| Formula | Symmetry | observed | Method | Result |
|---|---|---|---|---|
| potassium tin oxide (K2SnO3) | No. 62 | density 3.83 g/cm³ (X-ray density, X-ray diffraction) | r²SCAN | calculated density 3.88 g/cm^3; formation energy with respect to competing phases -22 meV atom⁻¹; cohesive energy Ec 4.03 eV/atom |
| scandium zirconium thallium carbide (Sc2Zr2Tl2C3) | No. 166 | - | r²SCAN | calculated density 7.67 g/cm^3; cohesive energy Ec 5.87 eV/atom; D(EF) 0.381 per eV per atom |
| TiFe3Co8Ge4 | Pm-3m | - | r²SCAN | calculated density 8.62 g/cm^3; formation energy with respect to competing phases 12 meV atom⁻¹; cohesive energy Ec 4.77 eV/atom; D(EF) 0.19 per eV per atom |
| Ni6BP2 | No. 189 | - | r²SCAN | calculated density 7.86 g/cm^3; formation energy with respect to competing phases -27 meV atom⁻¹; cohesive energy Ec 5.00 eV/atom; D(EF) 0.22 per eV per atom |
| Mn11Pt29 | R-3m | - | r²SCAN | calculated density 17.37 g/cm^3; formation energy with respect to competing phases 55 meV atom⁻¹; cohesive energy Ec 5.49 eV/atom; D(EF) 0.68 per eV per atom |
| Pt5Au3Al intermetallic | No. 12 | - | r²SCAN | calculated density 18.56 g/cm^3; formation energy with respect to competing phases 59 meV atom⁻¹; cohesive energy Ec 4.97 eV/atom; D(EF) 0.57 per eV per atom |
| YPbSnGe | Cmcm | - | DFT-LDA | calculated density 8.37 g/cm^3; formation energy with respect to competing phases 81 meV atom⁻¹; D(EF) 0.42 per eV per atom |
| copper scandium titanium oxide (CuScTi10O22) | No. 12 | - | r2SCAN+U | calculated density 3.85 g/cm^3; formation energy with respect to competing phases 25 meV atom⁻¹ |